DFT results

Al3BC3 (P63/mmc), (10-10) surface by r²SCAN+rVV10 → ionization energy 4.84 eV
ZnAlBiTe (R3m), (11-20) face by r²SCAN+rVV10 → ionization energy 4.84 eV
Ba3Mn2O8 (R-3m), (0001) face by r²SCAN → ionization energy 3.01 eV
Ge2SiO6 (Ibam), (110) face by r²SCAN → ionization energy 8.04 eV
cubic BAs (F-43m), (110) face by r²SCAN → ionization energy 5.28 eV
CsNdS2 (P63/mmc), (0001) face by r²SCAN+rVV10 (remark: 4f levels left out) → ionization energy 2.21 eV
YAgO2 (P63/mmc), (10-10) face by r²SCAN → ionization energy 5.30 eV
Ag4TeO5 (C2/c), (100) face by r²SCAN → ionization energy 5.52 eV
Ba4SnSb4 (P42/nmc), (110) surface by r²SCAN+rVV10 → ionization energy 3.46 eV
Pb2PtO4 (Pbam), (110) face by r²SCAN+rVV10 → ionization energy 3.80 eV
LiGa3As2Te2 (P-4m2), (001) surface by r²SCAN → ionization energy 3.42 eV
CuIn2PSe2 (I-4m2), (001) face by r²SCAN → ionization energy 5.05 eV
RbBSe3 (P21/c), (110) face by r²SCAN → ionization energy 4.14 eV
Na2Ti6O13 (C2/m), (100) face by r²SCAN → ionization energy 6.78 eV
ZnS (P63mc), (11-20) face by r²SCAN → ionization energy 6.33 eV [lab value: ZnS (phase not stated): ionisation energy = 7.5 eV]
wolframite-type ScNbO4 (P2/c), (010) face by r²SCAN → ionization energy 7.34 eV
alpha-GdB3O6, (001) face by r²SCAN → ionization energy 6.74 eV
BeCdGe2P4 (I-4), (100) face by r²SCAN → ionization energy 5.25 eV
CaWO4 (I41/a), (001) surface by r²SCAN → ionization energy 7.87 eV
PbY2Te4 (P2/m), (001) face by r²SCAN+rVV10 → ionization energy 4.57 eV
InVO4-V, (010) face by r²SCAN+rVV10 → ionization energy 7.36 eV
MgZnB2O5 (P-1), (10-2) surface by r²SCAN → ionization energy 6.23 eV
BiSnSe2I (Pnma), (001) face by r²SCAN+rVV10 → ionization energy 5.75 eV
ZnMnO3 (R-3), (0001) face by r²SCAN+U → ionization energy 6.42 eV
Zn2Ga2O5 (R3m), (11-20) surface by r²SCAN → ionization energy 6.34 eV
Tl2SeO4 (Pnma), (001) surface by r²SCAN+rVV10 → ionization energy 6.18 eV
SrCa(O2)2 (C2), (10-1) face by r²SCAN → ionization energy 4.72 eV
r-BS, (0001) face by r²SCAN+rVV10 → ionization energy 5.67 eV
RhI3 (C2/m), (001) face by r²SCAN+rVV10 → ionization energy 5.79 eV
LiZnAs (P4/nmm), (001) face by r²SCAN → ionization energy 3.38 eV
YCuTe2 (P2/m), (100) face by r²SCAN → ionization energy 5.05 eV
Rb2SiS3 (C2/m), (11-1) face by r²SCAN → ionization energy 4.51 eV